## Be2RhCo (space group Fm-3m)
GGA-PBEsol results
magnetic moment per atom: 0.14 Bohr magnetons per atom

## wurtzite-derived Zn2SbN3 (space group Cmc21)
HSE results
magnetic moment per atom: 0.00 Bohr magnetons per atom

## Tc3P (space group Pnma)
r²SCAN results
magnetic moment per atom: 0.00 Bohr magnetons per atom

## AlSrNaP2 (space group P2_1/c)
GGA-PBE results
magnetic moment per atom: 0.00 Bohr magnetons per atom

## GdScSb (space group P4/nmm)
GGA-PBE results
magnetic moment per atom: 2.34 Bohr magnetons per atom

## CsPbBr3 (space group P4/mbm)
r²SCAN+rVV10 results
magnetic moment per atom: 0.00 Bohr magnetons per atom

## KSb5O12 (space group R3m)
r²SCAN results
magnetic moment per atom: 0.00 Bohr magnetons per atom

## Tl3Fe3O11As2 (space group C2)
r²SCAN results
magnetic moment per atom: 0.00 Bohr magnetons per atom

## elpasolite YLiCs2Cl6
PBE0 results
magnetic moment per atom: 0.00 Bohr magnetons per atom

## HgCuRbF6 (space group Imma)
r²SCAN results
magnetic moment per atom: 0.00 Bohr magnetons per atom

## K2ZnTe2 (space group Ibam)
r²SCAN results
magnetic moment per atom: 0.00 Bohr magnetons per atom

## PdOsTi2 (space group Pm-3m)
GGA-PBE results
magnetic moment per atom: 0.00 Bohr magnetons per atom

## FeLiSiO4 (space group Imma)
r²SCAN results
magnetic moment per atom: 0.00 Bohr magnetons per atom

## Rb2Ac2ZnTe5 (space group C2/m)
r²SCAN+rVV10 results
magnetic moment per atom: 0.00 Bohr magnetons per atom

## Na2Ca2O6 (space group I2_13)
r²SCAN results
magnetic moment per atom: 0.00 Bohr magnetons per atom

## SnNi2Ce2 (space group Immm)
r²SCAN results
magnetic moment per atom: 0.40 Bohr magnetons per atom